At the r2SCAN+rVV10 level, 2,2,6,6-tetramethyl-3,5-heptanedione (enol) adsorbed on a-HfO2 (6.7 OH/nm²) (2.39 nm² cell) (remark: one patch of a glass that a learned potential made) shows a shortest oxygen–hafnium distance, from the molecule to the surface of 2.22 angstrom, a shortest hydrogen–oxygen distance, from the molecule to the surface of 1.38 angstrom, a maximum relative elongation of the molecule's O–H bonds on adsorption of 5 % and a q_Bader of the adsorbed molecule of -0.03 e.